Within r2SCAN, cubic PbPd<sub>2</sub>Gd in No. 225 is found to have a formation energy per atom of -0.70 eV atom⁻¹. rhombohedral MgGeB<sub>2</sub>O<sub>6</sub> in No. 148 was studied in r2SCAN, where its Debye average elastic wave velocity (v<sub>m</sub>) equals 5.55 km s⁻¹, its longitudinal sound velocity along the fastest direction equals 10.14 km s⁻¹, its speed of the slowest acoustic mode in its slowest direction equals 4.15 km s⁻¹, its characteristic acoustic impedance of the polycrystalline material equals 35.7 MRayl and its Cahill minimum thermal conductivity κ<sub>min</sub> at 300 K equals 1.69 W/m-K. Within HSE06, Ba2PtO3 in Immm is found to have a formation energy per atom of -2.04 eV atom⁻¹. Experiment gives VCl3 (R-3) a density of 2.87 g/cm³ (X-ray density) and a cohesive energy of 3.76 eV per atom (heats of formation). hexagonal VCl<sub>3</sub> in No. 193 was studied in r2SCAN+rVV10, where its mass density equals 2.77 g cm⁻³, its energy above the lowest-energy combination of other phases equals 38 meV atom⁻¹ and its atomisation energy per atom equals 3.88 eV atom⁻¹. hexagonal CrRbF<sub>3</sub> in No. 189 was studied in r2SCAN+U, where its formation energy per atom equals -2.79 eV atom⁻¹. Within r2SCAN, rhombohedral NiMnC<sub>2</sub>N<sub>2</sub> in No. 166 is found to have a formation energy per atom of 0.15 eV atom⁻¹. tetragonal KBCl<sub>4</sub> in No. 121 was studied in PBE, where its magnetic moment equals 0.00 μB/atom. Within r2SCAN, tetragonal CuNa<sub>2</sub>KO<sub>2</sub> in No. 107 is found to have a formation energy per atom of -1.23 eV atom⁻¹.